Computed values

La3YO6 [Ia-3] by HSE06 → net magnetic moment 0.00 μB per atom
monoclinic InGa2AlO6 [#15], start: r²SCAN by G0W0@r2SCAN → least direct gap by G0W0 from r2SCAN 4.70 eV, excess of the least direct gap over the band gap by G0W0 from r2SCAN 0.06 eV